monoclinic Rb2PaI4Cl2 (space group C2/m) was studied in r2SCAN+rVV10 shifted to the HSE06 gap, where its refractive index (589 nm, 48° from c) equals 1.79, its refractive index at 589 nm for light polarized at 39° to a equals 1.86 and its refractive index along the b axis at 589 nm equals 1.88.
monoclinic KF·4H2O (space group P21/c) was studied in r2SCAN+rVV10, where its occupation n_2p per F atom equals 5.7 and its centroid of the occupied F 2p PDOS (E_VBM = 0) equals -1.85 eV.